crystal  space group  theory  remark  static dielectric constant κ
AlNaS3SeZn2  Cm  GGA-PBEsol  -  8.4
LaNa2S3SbTe  Pm  GGA-PBEsol  -  34.7
half-Heusler AsIrTi  -  GGA-PBEsol  doubtful  26.0
ordered Ge0.5Sn0.5O2  I41md  GGA-PBEsol  doubtful  16.4